Calculated properties

AgInTe₂ (silver indium telluride) (R3m, rhombohedral)
functional: TASK
density of states within about 0.2 eV of the Fermi level: 0.097 states/eV per atom

WMo₂Al (P4₂/mmc, tetragonal)
functional: LDA
density of states within about 0.2 eV of the Fermi level: 0.448 states/eV per atom

TaMo4 (R-3m)
functional: HSE
density of states within about 0.2 eV of the Fermi level: 0.390 states/eV per atom

Ba₂MgCd₃Ge₄ (C222, orthorhombic), +1% biaxial strain in the (001) plane
functional: PBEsol+D3(BJ)
remark: doubtful
density of states within about 0.2 eV of the Fermi level: 0.382 states/eV per atom